Computed values

Compound & Symmetry & System & Theory & Result \\
\hline
pyrite-type Bi2Pt & - & - & the RPA on formation and cohesion (on r²SCAN's orbitals) & cohesive energy by the RPA 3.82 eV per atom; formation energy by the RPA -0.277 eV per atom \\
RbCu2VS4 & Ama2 & (010) surface & DFT (r2SCAN) & ionization potential 4.3 eV \\
CuSbSe & Pmn21, #31 & - & optB86b-vdW & energy of formation -0.1 eV per atom \\
V4Zn5 & I4/mmm, #139 & - & DFT (r2SCAN) & energy of formation -0.1 eV per atom \\
MgMn2O4 & I41/amd, #141 & - & DFT (r2SCAN) & density 4.33 g/cm³; energy above competing phases -4 meV/atom; cohesive energy 5.15 eV/atom \\
NaAu4F5 & I4/m & - & hybrid DFT (HSE06) & calculated band gap 0.3 eV \\
AuBe2Zr2 & P4/mbm, #127 & species: O2 & DFT (r2SCAN) & energy given off on taking up O2 11.14 eV per molecule; mass that the first step takes up as O2 12.1 % \\
Ni5O6 & C2/m, #12 & - & r²SCANh & energy of formation -1.3 eV per atom \\